{"formula": "polar o-phase (Pca21) ZrO2 (011) film with 8 layers of metal ions and vacuum on both sides", "case": "polar axis c, in-plane lattice relaxed, with areas as cut, with 1 × (OH⁻ added on the positive face and H⁺ added on the negative face) per 38 Å² cell", "xc": "HSE06 on r²SCAN+rVV10 geometries", "remark": "not checked against measurements; sensitive to the arrangement of H", "E_vac at the face with positive polarisation charge referenced to E_vac at the face with negative polarisation charge [eV]": 1.00}
{"formula": "polar o-phase (Pca21) Hf0.5Zr0.5O2 (011) film with 6 layers of metal ions and vacuum on both sides", "case": "polar along c, Hf and Zr ordered in alternate layers, positive face carrying 1 extra OH⁻ and negative face 1 extra H⁺ per 37 Å²", "xc": "r²SCAN+rVV10", "remark": "not checked against measurements; sensitive to the arrangement of H", "E_vac at the face with positive polarisation charge referenced to E_vac at the face with negative polarisation charge [eV]": 1.10, "ionisation energy minus that of the adsorbate-free film (taken from the bulk valence band edge, mean of both sides) [eV]": -0.15}
{"formula": "polar o-phase (Pca21) HfO2 (011) film with 8 layers of metal ions and vacuum on both sides", "case": "bulk P along [001], H2O surface density of 3 per 37 Å² on each of the two faces", "xc": "r²SCAN+rVV10", "remark": "not checked against measurements; sensitive to the arrangement of H", "E_vac at the face with positive polarisation charge referenced to E_vac at the face with negative polarisation charge [eV]": -2.50}